| compound | case | method | remark | result |
|---|---|---|---|---|
| Ta(NH2)I5_ads → Ta(HI)(NH)I4_ads on TaN(10-11) (ε phase, N surface termination) | - | RPBE//rev-vdW-DF2 | this method puts whole depositions too far uphill | ΔE_rxn (species adsorbed separately) 1.45 eV |
| gaseous PCl2(NHMe) | name: dichloro(methylamino)phosphine | binary-encounter-Bethe (BEB) theory on G0W0 levels//ωB97X-D3(BJ) | not checked against measurements | 100 eV total electron ionisation (EI) cross-section 15.2 Å²; 200 eV total electron ionisation (EI) cross-section 11.7 Å²; 500 eV total electron ionisation (EI) cross-section 6.73 Å²; 1000 eV total electron ionisation (EI) cross-section 4.04 Å² |
| As2Se3 glass | reaction As-As + H2 → As-H + H-As of one molecule with one As-As bond, at one 2.51 Å bond picked for a low transition state and as typical, with the attacked As bonded to 1 Se and 2 As, and the leaving As to 2 Se and 1 As at angles of 89° and 107° to the bond | r²SCAN+rVV10 | a learned potential made the glass | zero-point contribution to the precursor-state energy (referenced to the gas-phase molecule and pristine glass) 0.08 eV; ZPE correction to ΔE_rxn (relative to the separated gas molecule and glass) 0.14 eV |
| amorphous In-Zn oxide (In:Zn = 5:1) | In atom (bonded to 5 O; 2.69 Å from the defect) at interstitial H (charge +1; as a hydroxyl; nearest metals In at 2.5 Å, In at 2.6 Å, In at 2.7 Å, In at 2.8 Å and Zn at 2.9 Å) | r2SCAN | not checked against measurements; a learned potential made the glass; without the cell's charged background, about 0.2 eV higher per unit of positive charge; with the core hole its sign may differ | initial-state In 1s core-level shift (CLS) from the mean In binding energy in the defect-free film 0.41 eV; initial-state contribution to the In 1s binding energy shift, referenced to the same atom with no defect present -0.08 eV |
| gas-phase ion-pair formation e⁻ + SbH(NEtMe)2 → Sb(NEtMe)2⁺ + H⁻ + e⁻ | - | B2GP-PLYP-D3(BJ)//ωB97X-D3(BJ) | not checked against measurements | thermodynamic threshold (T = 0 K) 7.88 eV |
| Ge(100)-(2×1) with every dimer capped by one OH and one H, the OH groups aligned on one side of the row | surface O atom (bonded to H, and to Si of the adsorbate; donating an H bond to O; 0.1 Å below the adsorbate-free surface's top heavy atom; one of 2 alike) beside reacted SiH2I2 (split into H3IO2Si (with H2O2 from the slab, with no bond to the surface), H (on Ge) and I (on Ge)), adsorbed at an areal density of 0.78/nm² | HSE06 ΔSCF on r²SCAN+rVV10 geometries | its lab check passed, but had no case like this; other products may be lower | EB(O 1s) (adsorbate-free surface E_vac = 0, calibrated to one experimental line) 536.60 eV |
| SiO2 on Si(110) | Si atom (bonded to 1 H at 1.55 Å, 1 O at 1.73 Å and 3 Si at 2.41 to 2.46 Å; bonded to the added H; 0.6 Å into the Si from the interface) at interstitial H (charge -1; 0.3 Å into the Si from the interface) in a stack | PBEsol ΔSCF on HSE06 geometries | atoms' shifts narrowly missed their lab check; one small model of the interface; the frozen core made Si's shifts 12% too large in test molecules | Si 2p CLS vs. the average BE inside defect-free Si 0.13 eV; Si 2p binding energy shift due to initial-state effects, relative to the line averaged over the silicon interior before the defect is introduced -0.22 eV; screening contribution to the Si 2p binding-energy shift with respect to the average inside the silicon without the defect 0.35 eV |
| Co substituting for Cu at the Σ5 (310)[001] symmetric tilt grain boundary in θ-CuAl2 | solute concentration per unit boundary area: 2.2 nm⁻² | LAK + Landauer transport | the same calculation in r2SCAN missed its lab check on pure metals' clean boundaries; may include another fault beside the boundary; may not be converged | solute contribution to the specific grain boundary resistance 0.126 fΩ m²; RA 0.650 fΩ m²; electron reflection coefficient R (mean) 37.1 %; Landauer G/A 0.5707 ×10¹⁵ S/m² |